First-principles data

r2SCAN+rVV10 predicts that the band of the symmetric Mo-C stretch of CH2 bonded to three Mo (mixed with the rock of CH2 bonded to three Mo; 2 modes per cell) at the reacting site after the step Me* → CH2* + H* (earlier: Me is adsorbed alone) on bare Mo(110) (1.1 nm² cell) (remark: such values missed their lab check in r2SCAN+rVV10; the product may have lower forms) has an intensity-weighted ⟨ν̃_harm⟩ of 509 cm^-1 and a harmonic freq. (deuterated, H → D) of 424 cm^-1.

r2SCAN+rVV10 with PBEsol's Born charges and ε∞ gives TiO2 in the anatase structure with 1 Ti vacancy accompanying 4 Ti-site P per 16 formula units (lowest arrangement found, stress-free, space group P1, the ideal anatase cell's axes a ≤ b, single domain at 0 K and fixed strain) (remark: this method missed its lab check) an isotropic average of the static dielectric tensor of 23.5, a static k-value in the a direction of 30.9, a static relative permittivity along the b axis of 24.5 and a static k value in the c direction of 15.0.

optB88-vdW//rev-vdW-DF2 predicts that CH3 adsorbed on Al-terminated Al3Ti(110) precovered with 15.0 F per nm² (1.4 nm² cell) (remark: the same calculation in rev-vdW-DF2 missed its lab check on clean surfaces; the surface itself rearranges; the layer rearranges into a lower form than its reference; may include a further rebuilding of the surface) has an adsorption energy E_ads (negative = bound) of -2.83 eV and a ΔE_ads relative to the clean surface (positive = weaker adsorption) of -0.88 eV.

rev-vdW-DF2//r2SCAN+rVV10 predicts that the reaction Mn(PEt3)* + PEt3(g) → Mn(PEt3)2* at a top Mn atom (originally bonded to 5 Cl) on MnCl2(10-14) (1.58 nm² cell) (remark: not checked against measurements; a state may be metastable) has a reaction energy for uptake of the ligand of -0.46 eV.

RPBE//rev-vdW-DF2 predicts that atomic H adsorbed on Ru(10-15) precovered with 1.2 dmpd per nm² (1.69 nm² cell, dmpd: 2,4-dimethylpentadienyl) (remark: the same calculation in rev-vdW-DF2 missed its lab check on clean surfaces) has an energy of formation from H2(g) of -0.55 eV.

r2SCAN+rVV10 on r2SCAN geometries gives an extra Ge atom in organosilicate glass (SiCOH) with one methyl group to three Si (charge 0, mean over cells' lowest sites) (remark: not checked against measurements; the glass is a bond-switching model) a solution energy with respect to elemental bulk Ge of 2.01 eV and a solution energy (atomic Ge reference) of -2.05 eV.

rev-vdW-DF2 gives NiCl on Ni-terminated δ-Ni2Si(100) (b < a < c setting) with 5.7 Cl nm⁻² preadsorbed (1.05 nm² cell) (remark: this method missed its lab check on clean surfaces; an adsorbed state may be short-lived) a formation energy, ΔE_form, using solid Ni, HCl gas and H2 gas as references of -1.01 eV and a ΔE_ads relative to the clean surface (positive = weaker adsorption) of 0.33 eV.

one-shot HSE06 on r2SCAN+rVV10 orbitals and geometries predicts that a substrate-free Hf0.5Zr0.5O2 film with a thickness of 6 cation layers, cut parallel to the (010) plane of the polar Pca21 crystal (polar axis c, Hf and Zr in alternate planes, with 2 H2O taken up on each face per 27 Å² cell) (remark: not checked against measurements; sensitive to the arrangement of H; the k-mesh can miss a band edge) has an EA (bulk band edge, mean of both faces) of 2.17 eV.

DFT-HSE06 predicts that a F-on-O substitution adjacent to a F-on-O substitution (F_O–F_O) in sapphire (alumina) (charge +1, spin 1/2, about C2 symmetry, nucleus: O with 4 Al at 1.85 to 2.00 Å, 3.64 Å from the atom with the most spin) (remark: this charge is never the stable one) has a p-projected spin magnetization within the atom's PAW sphere of 0.004 electrons.

RPBE-D3//r2SCAN+rVV10 gives Ta(NtBu)(NEt2)3 adsorbed on chlorinated rutile TiO2(110), with 2.6 terminal Cl and 2.6 bridging Cl per nm² (coverage 0.44 per nm², intact) (remark: not checked against measurements; its spin isn't that in which it was relaxed; the gap nearly closes, so it's sensitive to the cell and method; depends on the slab's thickness) an adsorption energy (negative if bound) of -1.56 eV.

HSE06 on r2SCAN geometries gives an O atom (bonded to 1 In and 2 Ga; 3.68 Å from the defect) at interstitial H (charge +1; as a hydroxyl; nearest metals Zn at 2.5 Å, Ga at 2.7 Å, In at 2.8 Å, Zn at 3.0 Å and Zn at 3.1 Å) in amorphous multicomponent oxide with In, Ga and Zn cations in a mole ratio of 1:3:6 (remark: such values missed their lab check; a learned potential made the glass) a nuclear quadrupole coupling constant C_Q of ¹⁷O of 6.13 MHz.

r2SCAN+rVV10 predicts that the reaction Cu(THF)* + Cl* → Cu vacancy + CuCl(THF)(g) at a top Cu atom (originally bonded to 3 Cl) on CuCl (110) surface (1.60 nm² cell) (remark: not checked against measurements; the whole slab distorted, so it may not be the real surface) has an energy cost of releasing the etch product from the surface into the gas phase of 2.23 eV.

DFT-HSE06 gives the C interstitial near the Al2O3/4H-SiC(0001) interface (0.6 Å into the amorphous Al2O3 from interface 2, the C face, (000-1), of 4H-SiC against Al2O3, bonded to 1 C + 1 O at charge +2, bonded to 1 Al + 1 C + 1 O at charge -4) (remark: one site in one model) a spin-only total magnetic moment of the supercell, charge state -1 of 1 μ_B, a shortest interatomic distance from the C atom to a bonded neighbour, O, charge state -1 of 1.334 Å, an IAO charge of the C atom, charge state -1 of 0.31 e and a maximum on-site spin moment from Hirshfeld partitioning, on C, charge state -1 of 0.50 μ_B.

DFT-r2SCAN predicts that a Ga atom (neighbours O at 1.91, 1.92, 1.94 and 2.08 Å; H at 1.65 Å; nearest metal In at 3.15 Å; 1.65 Å from the defect) at an O vacancy holding one H (charge -1; as H on metal; the missing O was bonded to 1 In and 2 Ga; nearest metals Ga at 1.8 Å, Ga at 2.0 Å, In at 2.4 Å, Ga at 2.8 Å and In at 3.1 Å) in a-InGaO (In:Ga = 2:1) (remark: not checked against measurements; a learned potential made the glass; it may ionize in a larger cell; metals trap two of the electrons, and in HSE06 such forms are almost never as stable as charge +1; without the cell's charged background, about 0.2 eV higher per unit of positive charge; with the core hole its sign may differ) has a Ga 1s binding energy shift without final-state effects, relative to the Ga average in the defect-free film of -0.04 eV and an initial-state chemical shift of the Ga 1s XPS binding energy from the same atom's defect-free value of 0.30 eV.

HSE06 on r2SCAN geometries predicts that an H atom (neighbours Zn at 1.77 Å (which has 4 O), In at 1.85 Å (4 O); nearest O at 2.45 and 2.54 Å) at an O vacancy holding one H (charge -1; as H on metal; the missing O was bonded to 2 In, 1 Ga and 1 Zn; nearest metals In at 1.8 Å, Zn at 1.9 Å, Ga at 2.3 Å, In at 2.6 Å and Zn at 3.0 Å) in non-crystalline InGaZnO4 (remark: such values missed their lab check, which had only other elements; a learned potential made the glass; it may ionize in a larger cell; metals trap two of the electrons, and in HSE06 such forms are almost never as stable as charge +1) has an electric quadrupole coupling constant C_Q of the ²H nucleus of 0.040 MHz and a quadrupole asymmetry parameter η of 0.85.

optB88-vdW//rev-vdW-DF2 predicts that the reaction AlH(Me-amd)* → AlH* + Me-amd* on Al-terminated Ni2Al3(10-11) (Me-amd: N,N'-dimethylacetamidinate) (remark: the same calculation in rev-vdW-DF2 missed its lab check) has an activation energy (Ea) relative to the adsorbed reactant state of 0.78 eV.